DFT results

[r2SCAN ΔSCF] rutile SnO2 (P42/mnm), vacancy of Sn, charge -4, atom: Sn with 6 O at 1.95 to 2.15 Å, 3.1 Å from the defect (remark: such values missed their lab check, which had only other elements): change in tin 3d binding energy from its perfect-crystal value = -1.97 eV, initial-state component of the tin 3d XPS chemical shift, referenced to the defect-free host = -1.97 eV, final-state term of the Sn 3d CLS (referenced to the defect-free bulk) = 0.00 eV
[r2SCAN ΔSCF] c-elemental silicon, tin on a lattice site paired with interstitial sodium, charge +1, atom: Sn with 4 Si at 2.52 to 2.62 Å and 1 Na at 2.83 Å, part of the defect (remark: such values missed their lab check, which had only other elements; one k-point can split like atoms by about 0.3 eV): Sn 3d core-level binding energy shift relative to substitutional Sn on the Si site in charge state 0 = 0.39 eV, Sn 3d initial-state CLS vs. Sn_Si (q = 0) = 0.41 eV, final-state relaxation contribution to the Sn 3d BE shift (reference: Sn on the Si sublattice at charge 0) = -0.02 eV
[HSE06 ΔSCF on r2SCAN geometries] indium gallium zinc oxide (P2/m), tin at the indium position paired with a gallium-site vacancy, Ga and Zn ordered in rows, charge -2, on the In site with 6 O at 2.17 to 2.23 Å, atom: Sn with 6 O at 2.03 to 2.16 Å, part of the defect (remark: such values missed their lab check, which had only other elements): Sn 3d core-level binding energy shift relative to substitutional Sn on the Ga site in charge state +1 = -1.26 eV
[PBEsol ΔSCF on r2SCAN geometries] monoclinic hafnium dioxide, tin at the hafnium position paired with an oxygen self-interstitial, charge -2, atom: Sn with 7 O at 2.03 to 2.32 Å, part of the defect (remark: such values missed their lab check, which had only other elements): Sn 3d core-level binding energy shift relative to substitutional Sn on the Hf site in charge state 0 = -0.33 eV
[PBEsol ΔSCF on r2SCAN geometries] alpha-quartz SiO2 (P3221), B on Si's site next to Sn on Si's site, charge -1, atom: Sn with 4 O at 1.89 to 1.95 Å, part of the defect (remark: such values missed their lab check, which had only other elements): Sn 3d core-level binding energy shift relative to substitutional Sn on the Si site in charge state 0 = -1.17 eV
[PBEsol ΔSCF on r2SCAN geometries] wurtzite zinc monoxide (P6_3mc), magnesium at the zinc position paired with tin at the zinc position, charge +2, atom: Sn with 4 O at 1.97 to 1.99 Å, part of the defect (remark: such values missed their lab check, which had only other elements): Sn 3d core-level binding energy shift relative to substitutional Sn on the Zn site in charge state +2 = 0.00 eV